First-principles data

exchange reaction Si(CH3)(OCH3)3(g) + Al(CH3)3(g) → Si(CH3)2(OCH3)2(g) + Al(CH3O)(CH3)2(g) / transition-state theory with Eckart tunneling on ωB97M-V//ωB97X-D3(BJ) (remark: not checked against measurements) / log₁₀[k_∞(100 °C)/(cm³ molec⁻¹ s⁻¹)]: -21.7 / log₁₀[k_∞(200 °C)/(cm³ molec⁻¹ s⁻¹)]: -20.6 / log₁₀[k_∞(300 °C)/(cm³ molec⁻¹ s⁻¹)]: -19.9 / log₁₀[k_∞(400 °C)/(cm³ molec⁻¹ s⁻¹)]: -19.3
Al-vacancy defect near the interface of pseudomorphically strained Al0.25Ga0.75N on GaN(0001), d = 1.6 Å from interface 1 into Al0.25Ga0.75N, the Ga face (0001) of GaN against Al0.25Ga0.75N, 4-fold N coordination / TASK (remark: one site in one model; one charge is only metastable; the defect moves or rebonds away from this site; the same calculation in HSE06 missed its lab check) / ε(+4/+3) − E_VBM, GaN: -0.50 eV
near-interface Al_Zr in an a-ZrO2/a-Al2O3 stack, 0.7 Å from interface 1 in a-ZrO2, coordinated by 7 O / hybrid DFT (HSE06) (remark: one site in one model; shallow levels aren't counted; includes a wider rearrangement of the stack) / thermodynamically stable charge state with E_F at the valence band maximum of amorphous ZrO2: 1 e / q at E_F = E_CBM of amorphous ZrO2: -1 e
surface of amorphous HfO2, initially bare, with 15.1 HF per nm² added, recoil ejection of HfF3 from the surface, recoil group: whole HfF3, direction: outward normal, Hf-F bonds to surface: 3, depth of group's Hf below highest atom: 1.54 Å, cell: 1.19 nm², temperature: 0 K / PBEsol on r2SCAN geometries (remark: not checked against measurements; a learned potential made the glass) / energy required to fully detach neutral HfF3 without re-optimisation of either fragment: 10.49 eV
O-covered Ir(111) (0.25 ML, fcc sites, 2×2), surface O atom (bonded to Ir, and to Si of the adsorbate; 0.8 Å above the adsorbate-free surface's top heavy atom) beside reacted SiBr4 (split into Br2Si (on Ir and O) and 2 × Br (on Ir)), surface coverage 0.98 nm⁻² / r2SCAN on r2SCAN+rVV10 geometries (remark: other products may be lower) / Bader charge on O in the ground state: -1.28 e / Bader charge of O with the core hole (hole charge included): -0.84 e
wurtzite GaN [P63mc], Fe on Ga's site next to S on N's site, in its lowest form at each charge / hybrid DFT (HSE06) (remark: not checked against measurements) / change in defect formation energy at -1.5% volumetric strain under hydrostatic deformation, charge state +1, Fermi level at the VBM: 249 meV / change in defect formation energy at +1.5% volumetric strain under hydrostatic deformation, charge state +1, Fermi level at the VBM: -242 meV / change in defect formation energy at -2% biaxial strain in the (001) plane for charge state +1, with the Fermi level at the VBM: 614 meV / change in defect formation energy at +2% biaxial strain in the (001) plane for charge state +1, with the Fermi level at the VBM: -461 meV / strain-induced shift in formation energy for the lowest-energy defect orientation, uniaxial stress along [100], -1% strain, q = +1, E_F = E_VBM: 139 meV / strain-induced shift in formation energy for the lowest-energy defect orientation, uniaxial stress along [100], +1% strain, q = +1, E_F = E_VBM: -68 meV
reaction of SiCl3NH2 with NH3 to form SiCl2(NH2)2 and HCl in the gas phase / transition-state theory with Eckart tunneling on ωB97M-V//ωB97X-D3(BJ) (remark: this method missed its lab check on rates) / base-10 logarithm of the high-pressure-limit probability of reaction per collision at 100 °C: -10.1 / base-10 logarithm of the high-pressure-limit probability of reaction per collision at 200 °C: -9.0 / base-10 logarithm of the high-pressure-limit probability of reaction per collision at 300 °C: -8.3 / base-10 logarithm of the high-pressure-limit probability of reaction per collision at 400 °C: -7.8
a-In–Ga–Zn–O with cation ratio In:Ga:Zn = 10:1:1, O atom (bonded to 3 In; 2.82 Å from the defect) at an O vacancy (charge 0; the missing O was bonded to 4 In; nearest metals In at 1.5 Å, In at 1.9 Å, In at 2.4 Å, In at 2.6 Å and In at 3.7 Å) / HSE06 on r2SCAN geometries (remark: such values missed their lab check; a learned potential made the glass; includes a lasting rearrangement of the glass) / C_Q(¹⁷O): 4.55 MHz
a-In–Ga–Zn–O with cation ratio In:Ga:Zn = 1:4:1, O atom (bonded to 3 Ga; 3.66 Å from the defect) at interstitial H (charge -1; as a hydroxyl; nearest metals Ga at 2.4 Å, Ga at 2.7 Å, In at 2.8 Å, In at 3.0 Å and Ga at 3.1 Å) / DFT (r2SCAN) (remark: such values missed their lab check; a learned potential made the glass; metals trap two of the electrons, and in HSE06 such forms are almost never as stable as charge +1) / C_Q(¹⁷O): 4.25 MHz / η (EFG): 0.37
As dangling bond backed by one each of As, Ga and In, with an Cl atom added, near the interface of Al2O3 on As-terminated In0.5Ga0.5As(001), 1.3 Å into In0.5Ga0.5As from its As-terminated (001) underside, which forms interface 2 with Al2O3 / HISS (remark: one site in one model; shallow levels aren't counted; a lower structure may be missing; the passivant also bonds to other atoms; the passivant doesn't stay bonded at the defect; the defect moves or rebonds away from this site; a nearby site is lower; a lower state of another sort isn't counted; the carrier is trapped on other atoms nearby) / stable charge state q at E_F = E_V (In0.5Ga0.5As): 1 e / stable charge state for the Fermi level at the In0.5Ga0.5As conduction band minimum: -2 e
SiO2(101) (α-cristobalite, single SiOH: 4.9 nm⁻²), C atom (in C10H10LaO3; bonded to H and 2 C; C-C 1.38 to 1.42 Å) of the adsorbed product of the step O-La(C5H5)2* + O3 → O-La(C5H5)(C5H5O3)* (earlier: LaCp3 binds at O-H and loses Cp as CpH), surface coverage 0.61 nm⁻² / r2SCAN ΔSCF on r2SCAN+rVV10 geometries (remark: its lab check passed, but had no case like this; the product may have lower forms; less sure, as electrons probably drifted into a level that the hole pulls down) / E_B(C 1s) (adsorbate-free surface E_vac = 0, calibrated to one experimental line): 289.90 eV
monoclinic zirconia [P21/c, No. 14], silver replacing zirconium (AgZr), charge +2, spin 1/2, about C1 symmetry, nucleus: O with 4 Zr at 2.16 to 2.28 Å, 2.54 Å from the atom with the most spin / DD-PBE0 on HSE06 geometries (remark: a lower, rearranged state exists) / Fermi contact hyperfine coupling a_iso of ¹⁷O: -6.22 MHz / axial component of the ¹⁷O hyperfine tensor, (A∥ − A_iso)/2: -5.31 MHz / oxygen-17 quadrupole coupling constant (QCC): -0.61 MHz / integrated spin magnetization in the atom's Voronoi volume: 0.028 electrons
bare MgO(100) facet, reaction WF6 → WF5* + F* (dissociative adsorption), lateral cell area of 1.41 nm² / r2SCAN+rVV10 / d(W–O) at the TS (bond formed): 1.75 angstrom / d(F–Mg) at the TS (bond formed): 2.95 angstrom / TS bond length of the W–F bond that is cleaved: 2.02 angstrom / lower bound on the imaginary frequency of the transition state: 110 cm⁻¹
non-crystalline Ga-Zn oxide of metal composition Ga:Zn = 1:2, Ga atom (bonded to 4 O; 3.12 Å from the defect) at an O vacancy (charge +2; the missing O was bonded to 1 Ga and 3 Zn; nearest metals Zn at 2.1 Å, Ga at 2.3 Å, Zn at 2.5 Å, Zn at 2.7 Å and Zn at 2.9 Å) / LAK on r2SCAN geometries (remark: such values missed their lab check; a learned potential made the glass; includes a lasting rearrangement of the glass) / C_Q(⁷¹Ga): 15.1 MHz
alpha-alumina, pair made of calcium replacing aluminum and germanium replacing aluminum (CaAl–GeAl), charge +1, spin 1/2, about C1 symmetry, nucleus: Ca with 6 O at 2.06 to 2.37 Å, part of the defect, 4.08 Å from the atom with the most spin / PBEsol on HSE06 geometries (remark: the isotropic part lacks core polarization) / a_iso for calcium-43: -5.34 MHz / anisotropic ⁴³Ca hyperfine constant b (A∥ = a + 2b): -4.08 MHz
a-In–Ga–Zn–O with cation ratio In:Ga:Zn = 1:1:4, O atom (of those within 4 Å) whose 1s level changes most at an O vacancy (charge 0) / r2SCAN with a full core hole (remark: such values missed their lab check; a learned potential made the glass; some sites may ionize in a larger cell; some sites include a lasting rearrangement of the glass) / shift in the centre of gravity of the O K-edge absorption with respect to the same atom in the absence of the defect, mean across 25 sites: -0.07 eV / O K-edge absorption centroid shift relative to the same atom without the defect, minimum over 25 sites: -0.46 eV / shift of the intensity-weighted mean energy of the oxygen K-edge absorption from the same atom's defect-free value, maximum over 25 sites: 0.29 eV / spread (1 s.d.) of the shift in the centre of gravity of the O K-edge absorption among 25 sites: 0.19 eV / average shift in the center of gravity of the O K-edge absorption relative to the same atom without the defect (5 sites with 1 Ga and 3 Zn nearest neighbors): -0.03 eV / average shift in the center of gravity of the O K-edge absorption relative to the same atom without the defect (3 sites with 2 In and 2 Zn nearest neighbors): 0.05 eV
the aqueous cleavage of the Si-O bond of Si-OH at a corner of the cube Si8O12, whose other corners bear H (a cluster model of SiO2) by water, 3 further explicit waters, in pure water, associative path / LC-ωPBE-D3(BJ)/SMD//B3LYP-D4 (remark: this method missed its lab check; in ωB97M-V/SMD it lies below a neighboring minimum, so is no barrier from that side) / TS2 free energy vs. free reactants (2 H transfers, 25 °C): 86.7 kJ mol⁻¹ / Gibbs free energy of TS3 (2 H transfers) relative to the separated reactants at 25 °C: 84.5 kJ mol⁻¹
Pbca Hf0.5Zr0.5O2 with 3.12% Si cation-site substitution and 3.12% uncompensated O-site vacancies, zero pressure, one Zr16Hf15SiO62 SQS / HSE06 on r2SCAN+rVV10 geometries (remark: not checked against measurements; an electronic state is unsure) / energy referenced to the polar Pca21 structure: 5.3 meV per formula unit
wurtzite beryllium oxide, hydrogen interstitial (H_i), spin magnetic moments of 0 and 1 μB in charge states +1 and 0, respectively, metastable in charge state +1 / DD-r2SCAN (remark: one charge is never the lowest (negative U); other motions may carry the capture; one vibration describes it poorly; the carrier changes its orbital on the way; such barriers missed their lab check, and real ones can be far lower) / nonradiative hole capture barrier in the Marcus approximation, charge state 0 before capture: 0.40 eV
4H-silicon carbide [P63mc, No. 186], palladium replacing silicon (PdSi), 4H structure, charge state +2, at the silicon site coordinated by 4 carbon atoms at 1.89 to 1.90 Å / DFT (r2SCAN) (remark: such values missed their lab check) / initial-state ΔE_B(C 1s) w.r.t. perfect crystal (avg. of 3 atoms at r = 2.0 Å from defect center, lower-valued of 2 site types at this r): 2.14 eV / initial-state C 1s core-level binding energy shift relative to the pristine crystal for an atom 2.0 Å from the defect center (higher value of 2 inequivalent site types at that distance): 2.20 eV / initial-state shift in C 1s core-electron binding energy (ΔCEBE) from its perfect-crystal value, for a single atom 4.8 Å from the defect center: 0.79 eV
reaction WOCl4* → WOCl3* + Cl* on Si-terminated tetragonal WSi2(112) precovered with 4.8 CH3 per nm², lateral cell area: 1.24 nm² / rev-vdW-DF2 (remark: this method missed its lab check on clean surfaces' barriers; includes a transfer of charge that depends on the cell, and is probably overstated; the surface itself rearranges; the layer rearranges into a higher form than its reference, and a lower one may exist; DFT didn't follow the whole path) / activation energy from the adsorbed reactant: 1.52 eV
C_Si near the 4H-SiC(0001)/Al2O3 interface, Al2O3 on carbon-face (000-1) 4H-SiC, site in the SiC 0.6 Å away from interface 2, with 4 nearest-neighbour C / hybrid DFT (HSE06) (remark: one site in one model; includes a wider rearrangement of the stack; this method missed its lab check) / vertical +2-to-+1 level measured from the valence band maximum of 4H-SiC: 2.28 eV / reorganization energy in the final charge state, q = +2 → +1: 0.72 eV / vertical +1-to-+2 level measured from the valence band maximum of 4H-SiC: 0.51 eV / reorganization energy in the final charge state, q = +1 → +2: 1.04 eV / mass-weighted distortion ΔQ (+2/+1): 1.9 amu^½ Å
a-In-Ga-Sn-O (In:Ga:Sn = 4:1:1) containing an H_i defect, N = 155 atoms, sample 3, E_F − E_CBM = 0, with respect to ½H2 / DD-PBE0 (remark: a learned potential made the glass; the activation energy is too high, to judge by measurements on In-Ga-Zn oxides; the highest saddle's energy is only estimated) / formation plus migration energy for long-range diffusion, from the lowest-energy site, charge state +1: 0.10 eV
otherwise H-covered Si(110), band of the bend of SiH bonded to three Si (2 modes per cell) beside the reacting site before the step Si2H6(g) → SiH3* + SiH3* (at two bonded surface atoms (bare Si and bare Ge)), 1.3 nm² cell / DFT-PBEsol (remark: not checked against measurements) / integrated IR absorption intensity per cell, polarised along the surface normal: 0.8 km/mol